Computed values

## RbC (space group Pnma, no. 62), neutral V<sub>C</sub> defect (5-fold site), calculated in a cell of 32 atoms
HSE06 results
theoretical largest eigenvalue gap in the neighborhood of the Fermi level: 1.616 eV
theoretical energy gap between occupied and unoccupied states: 1.616 eV
total spin magnetic moment of the cell: 2 Bohr magnetons

## Cu8Ti2Pt (space group C2/m)
EAM (force field) results
v<sub>t</sub> (polycrystal): 1.744 km/s
Debye temperature from elastic constants: 250.4 K